Within r²SCAN-D4/SMD//B3LYP-D4, hydrolytic cleavage of the indium–phosphorus bond of the InP model compound In(OH)2(H2O)-PH2 by H2O in an aqueous medium (hydrolysis in pure H₂O, 3 explicit waters in addition to the reactants) (remark: this method missed its lab check; includes the metal's uptake of water; the metal may hold too few waters) is found to have a Gibbs free energy of the reactant complex relative to the separated reactants at 25 °C of -18.9 kJ mol⁻¹ and a ΔG of the product complex vs. separated reactants (25 °C) of 17.6 kJ mol⁻¹.